{"formula": "a-InGaZnO4 cooled at a rate of 270 × 10¹² K/s", "case": "Zn atom (bonded to 4 O; 3.81 Å from the defect) at interstitial H (charge -1; as H on metal; nearest metals Ga at 1.6 Å, Ga at 2.0 Å, In at 2.6 Å, Zn at 3.5 Å and Zn at 3.5 Å)", "xc": "LAK on r2SCAN geometries", "remark": "such values missed their lab check; a learned potential made the glass; usually not the lowest form at this charge", "quadrupole coupling C_Q of ⁶⁷Zn [MHz]": -23.3}